Calculated properties

Calculations on a surface Ir atom (bonded to O and 9 Ir, and to Zn of the adsorbate; 1.2 Å below the adsorbate-free surface's top heavy atom; one of 3 alike) beside reacted ZnEt2 (split into C2H5Zn (on Ir) and C2H5 (on Ir)) on (111) surface of iridium with 25% of its fcc hollows occupied by oxygen in a 2×2 superstructure (θ = 0.98 nm⁻²) with r2SCAN ΔSCF on r2SCAN+rVV10 geometries (remark: its lab check passed, but had no case like this; other products may be lower) yield an Ir 4f7/2 binding energy (referenced to the Fermi level, calibrated to one measured line) of 60.64 eV, an Ir 4f7/2 chemical shift referenced to the substrate's own Ir 4f7/2 line of -0.17 eV, an initial-state Ir 4f7/2 chemical shift referenced to the substrate signal of -0.23 eV and an Ir 4f7/2 final-state shift vs. the substrate line of 0.06 eV.